Computed values

- CsRb3Co2O4 in Amm2: SevenNet-l3i5 (machine-learned potential) average volume per atom 25 Å3/atom
- Hf₂ZrTiS₄Se₄ in P1: HSE06+D3(BJ) (remark: doubtful: the cell and its end members may not have kept one structure) HfZrS₂Se₂–HfTiS₂Se₂ mixing energy (Cm endmembers as reference) 5.428 meV atom⁻¹